Simulation summary

Compound	Functional	Remark	Result
amorphous Ti58Bi42 oxide	r2SCAN+rVV10	a learned potential made the glass	density 6.271 g/cm3; Young's modulus E 80.3 GPa; average cation coordination 5.60; bond length averaged over all bonds 2.103 Å; formation energy relative to the pure elements -2.58 eV atom⁻¹
amorphous Al59Si41 oxynitride with 45% N	r2SCAN with HSE06's shift	a learned potential made the glass	calculated Tauc-plot optical bandgap 4.71 eV; optical constant n at 633 nm 1.831
Ge42S38Te20 glass	DFT-r2SCAN	a learned potential made the glass	static dielectric constant ε_0 14.6
Ge21Sb13S40Te26 glass	r2SCAN with HSE06's shift	a learned potential made the glass	optical constant n at 1550 nm 3.033
non-crystalline Ca70Zr20Cu10	DFT-r2SCAN	a learned potential made the glass	density 2.446 g/cm3; mean coordination number (MCN) 12.1; bond length averaged over all bonds 3.666 Å; formation energy relative to the pure elements 0.129 eV atom⁻¹
amorphous As40Se60	r2SCAN with HSE06's shift	a learned potential made the glass	optical constant n at 1550 nm 2.830
41.6Nb2O5-54TiO2-4.4Ta2O5 glass (mol%)	r2SCAN with HSE06's shift	a learned potential made the glass	calculated Tauc-plot optical bandgap 4.04 eV; optical constant n at 633 nm 2.295
Si0.92Al0.08O1.307N0.436 glass	DFT-r2SCAN	a learned potential made the glass	static dielectric constant ε_0 5.09